Simulation summary

Compound; Symmetry; Case; Theory; Result
cubic Ti2C; -; -; r2SCAN; mean density of states in a window of roughly ±0.4 eV centred on EF 0.503 states/eV per atom
BaAu2GeTe4; I222; (010) slab, 7.9 Å thick film; HSE06; "mean nearest-neighbour distance 2.717 angstrom; separation of the film's two opposite outermost atomic planes 7.493 angstrom; minimum interatomic distance 2.594 angstrom"